Simulation summary

Compound	Space group	System	Functional	Remark	Result
molybdomenite (PbSeO₃)	-	Pbᵢ diffusion, ion charge: 2, path: the easiest that leads in all three directions	r2SCAN on a learned potential's paths	-	migration energy for three-dimensional diffusion 1.24 eV
BeSe	No. 136	(001) slab, BeSe termination above BeSe	DFT-r2SCAN	-	isotropic surface stress f (tensile positive) 0.1 N/m
ordered Mg₀.₅Cd₀.₅O	No. 160	point defect V_O, site 3a at 0 0 0.89	DD-RSH-CAM	further charges may be stable	(2+/+) thermodynamic transition level above the valence band edge 1.74 eV; (2+/+) thermodynamic transition level below the conduction band edge 1.72 eV; (+/0) thermodynamic transition level above the valence band edge 1.83 eV; (+/0) thermodynamic transition level below the conduction band edge 1.62 eV
TiCoAs	Pnma	dilute Hf solute	DFT-r2SCAN	it replaces Ti	ΔH_sol at saturation 0.24 eV; volume change 4.4 Å³ per solute atom
K₂Hg₃Ge₂S₈	No. 5	(101̄) slab, 2 S termination above 2 S and Ge, from the bulk band edges	DFT-HSE06	-	conduction band minimum below the vacuum level 3.76 eV
ordered ZnSe₀.₇₅S₀.₂₅	No. 160	point defect Se_S, in the growth that favours it most	r2SCAN with HSE06 band edges	Its formation energy is below zero at every Fermi level, so either the crystal takes up this defect in bulk, or a competing phase that would limit it isn't listed	E_f(q = 0, E_F = E_VBM) -0.13 eV
Al2O3	C2/m	C migration by the vacancy mechanism, θ-phase, on O's site, paired with a vacancy of O, charge -2	DFT-HSE06	At the highest saddle the closed shell isn't the lowest electronic state	[0 1 0] migration barrier 4.11 eV; highest saddle-point energy for solute jumps 3.08 eV
Ta₅S₈	No. 194	(101̄0) slab, a half layer of Ta termination above 2 S	DFT-r2SCAN	-	outward relaxation of surface Ta atoms relative to the slab center -0.24 Å